{"formula": "MnFe₃Ni", "sg": "I4mm, No. 107", "case": "(110) slab, t_film = 7.9 Å", "xc": "DFT-r2SCAN", "remark": "doubtful", "work function [eV]": 4.44}
{"formula": "Sc₃RuPt₂", "sg": "P-3m1, No. 164", "case": "(10-10) slab, t_film = 15.8 Å", "xc": "DFT-HSE06", "work function [eV]": 3.48}
{"formula": "BaIn₃Bi₂", "sg": "C2/m, No. 12", "case": "(110) slab, t_film = 10.6 Å", "xc": "v2-sregTM", "work function [eV]": 3.52}
{"formula": "LaZn₄", "sg": "Cmcm, No. 63", "case": "(100) slab, t_film = 6.2 Å", "xc": "DFT-HSE06", "work function [eV]": 3.68}
{"formula": "TaMoTe₄", "case": "substitutional Sb impurity at the Te site (site 2 of 4) in a sheet, 1/24 substitution", "xc": "DFT-r2SCAN", "remark": "doubtful", "work function [eV]": 5.03}
{"formula": "Ta₃Nb₄Mn", "sg": "P4/mmm, No. 123", "case": "(110) slab, t_film = 11.3 Å", "xc": "r2SCAN+rVV10", "work function [eV]": 4.67}
{"formula": "MgScCuZn", "sg": "F-43m, No. 216", "case": "(110) slab, t_film = 9.0 Å", "xc": "DFT (LDA)", "work function [eV]": 3.92}
{"formula": "Nb₈Fe", "sg": "Fmmm, No. 69", "case": "(001) slab, t_film = 6.8 Å", "xc": "DFT-PBEsol", "work function [eV]": 4.72}